According to r2SCAN, Li3SbSe2Te2 (space group Cmm2) has a minimum optical phonon frequency ω_min at the Γ point (imaginary modes negative) of 43.99 1/cm.